Calculated properties

Ta incorporated on the Ti sublattice (next to 6 Ge, 4 Si, 2 Ti and 2 W) in Ge₄Si₄Ti₃W (P2, No. 3) (1 in 6) was studied in GGA-PBEsol, where its substitutional energy equals 0.7 eV.
Ag₂Cu₂In intermetallic (R3̄m, No. 166) was studied in LDA (remark: doubtful: it includes the strain energy of another functional's geometry), where its enthalpy of formation equals 0.2 eV/atom.
Within MS1, the (100) surface of YPt3P (I4mm) (5.9 Å film) (remark: doubtful: it includes the strain energy of another functional's geometry) is found to have an E_surf of 1.7 J/m².
Sr₃MgIn intermetallic (Cmcm, No. 63) was studied in GGA-PBEsol, where its enthalpy of formation equals -0.2 eV/atom.
SrPt₂GaAl intermetallic (I4̄m2, No. 119) was studied in r²SCAN, where its mean density of states in a window of roughly ±0.4 eV centred on E_F equals 0.432 states/eV per atom.
The neutral vanadium self-interstitial in titanium vanadium tin sulfide TiVSn₂S₈ (C2/m, No. 12) (24-atom cell, from the pure elements) was studied in r²SCAN, where its formation enthalpy equals -2.8 eV.
A sheet of SnZnS2 (P63mc) (3 layers) was studied in r²SCAN+rVV10, where its theoretical band-gap energy equals 0.0 eV.
Within r²SCAN+D3(BJ)+SOC, a 2D slab of hafnium zirconium tin sulfide HfZrSnS₆ (R3, No. 146) (1 layer) is found to have a cleavage energy of 0.3 J/m².
Co₂FeAl intermetallic (I4/mmm, No. 139) was studied in PBEsol+DMFT, where its largest persistent d-electron local moment in the paramagnet equals 2.548 Bohr magnetons and its instantaneous d-shell moment (maximum over sites) equals 2.764 Bohr magnetons.
Ni2CuAl (I-4m2) was studied in HSE, where its theoretical band-gap energy equals 0.0 eV.
Cr substituting for In in hexagonal InGaO3 (P63/mmc) (1 in 6) was studied in PBEsol+SOC, where its M_tot per cell equals 2.999 Bohr magnetons, its max. atomic spin moment m_s equals 2.824 Bohr magnetons and its largest absolute orbital contribution to an atom's magnetic moment equals 0.038 Bohr magnetons.
Within LDA, Al incorporated on the Ge sublattice (4-fold site) in cerium iridium germanide CeIrGe₃ (I4mm, No. 107) (1 in 15) is found to have a mean density of states in a window of roughly ±0.4 eV centred on E_F of 2.151 states/eV per atom, a spin polarisation in the vicinity of the Fermi level of 37.93 %, a M_tot per cell of 2.467 Bohr magnetons and a max. atomic spin moment m_s of 0.485 Bohr magnetons.